Computed values

formula	case	functional	remark	result
gaseous germanium dichloride (GeCl2)	Cl atom (bonded to Ge; one of 2 alike), gas phase, single molecule	r²SCAN+rVV10	-	length of the Cl–Ge bond 2.18 Å
Si0.5Ge0.5(100)-(2×1):H with one H per dimer atom	Cl atom (bonded to Ge of the surface) of reacted Cl2 (split into Cl (on Ge) and Cl (on Si)), adsorbate coverage of 0.82 per nm²	r²SCAN+rVV10	one random arrangement of the alloy; other products may be lower	length of the Cl-Ge bond to the substrate 2.18 Å; vertical distance above the highest heavy atom of the adsorbate-free surface 2.1 Å